compound	space group	system	theory	workfunction [eV]
Co2Ga3	P-3m1	(01-11) surface, no spin	DFT (LDA)	4.82
niobium silicide Nb5Si3	I4/mcm, tetragonal	(112) surface	DFT-r2SCAN	3.70
(201)-oriented Sc4SeS4 surface	C2/m, monoclinic	-	DFT-r2SCAN	3.71
titanium vanadium boride TiVB3	Cmcm, orthorhombic	(111) surface	DFT-r2SCAN	4.41